rhombohedral Be15Ni2Hf2 [R-3m] was studied in r2SCAN, where its hafnium 5d density of states at the Fermi energy per eV per hafnium atom equals 0.62 and its nickel 3d density of states at the Fermi energy per eV per nickel atom equals 0.61. Co4Ni7Cu [P-3m1] was studied in r2SCAN, where its cobalt 3d density of states at the Fermi energy per eV per cobalt atom equals 0.98, its nickel 3d density of states at the Fermi energy per eV per nickel atom equals 0.83 and its copper 3d density of states at the Fermi energy per eV per copper atom equals 0.14.